Within r2SCAN+rVV10, N$_{O}$ (site 1 of 3) in ScAg$_{3}$As$_{2}$O$_{8}$ [C2/m, #12] (1/16 substitution) is found to have a net spin moment of the cell of 1 μB and a largest spin moment on one atom of 0.626 μB.
A neutral Zn-on-N antisite in Sc3ZnN [Imma] (30-atom cell) was studied in N12 (remark: doubtful), where its net spin moment of the cell equals 0.129 μB and its largest spin moment on one atom equals 0.012 μB.